Computed values

HSE06 (relaxed in HSE06) run on N on O's site in amorphous Ga-Zn oxide (Ga:Zn = 1:1), at an O site originally bonded to Ga at 1.91 Å, Zn at 1.98 Å, Zn at 2.00 Å, Zn at 2.02 Å, Fermi level at the conduction band minimum, against ½N2 and ½O2 (remark: a learned potential made the glass; not checked against measurements, and a related check on crystals missed; one site in one model) finished: formation energy (charge +1) = 5.60 eV, formation energy (charge 0) = 4.87 eV, formation energy (charge -1) = 3.80 eV